Crystal & Case & Functional & Remark & Result \\
\hline
an isolated pair of neutral Nb and Rh atoms & lowest electronic state found, relative to the separate atoms & scalar-relativistic CCSD(T) & not checked against measurements & interatomic potential at 1 Å 181.9 eV; interatomic potential at 1.1 Å 108.3 eV; interatomic potential at 1.2 Å 64.02 eV; interatomic potential at 1.3 Å 36.52 eV; interatomic potential at 1.4 Å 19.50 eV; interatomic potential at 1.5 Å 9.065 eV \\
isolated neutral Ca–Ge diatomic system & lowest state found, E(AB) − E(A) − E(B) & scalar-relativistic PBE0 & not checked against measurements & interatomic potential at 1.1 Å 69.82 eV; interatomic potential at 1.2 Å 45.98 eV; interatomic potential at 1.3 Å 30.44 eV; interatomic potential at 1.4 Å 20.33 eV; interatomic potential at 1.5 Å 13.70 eV; interatomic potential at 1.6 Å 9.286 eV \\